{"formula": "4H-SiC", "sg": "P63mc", "case": "pair made of a vanadium substitutional on Si and a Cl substitutional on C, 4H polytype, q = 0, S = 1, C(k)–Si(k) pair, ≈Cs point group", "xc": "PBEsol on HSE06 geometries", "net unpaired spin on all carbon atoms combined [electrons]": 0.15, "net unpaired spin on all chlorine atoms combined [electrons]": 0.05, "net unpaired spin on all silicon atoms combined [electrons]": 0.19, "net unpaired spin on all vanadium atoms combined [electrons]": 1.60}
{"formula": "diamond (C)", "case": "substitutional Na impurity, charge state -1, spin S = 1, roughly C2v local symmetry", "xc": "PBEsol on HSE06 geometries", "remark": "not a gapped ground state in this method", "net unpaired spin on all carbon atoms combined [electrons]": 1.89, "net unpaired spin on all sodium atoms combined [electrons]": 0.11}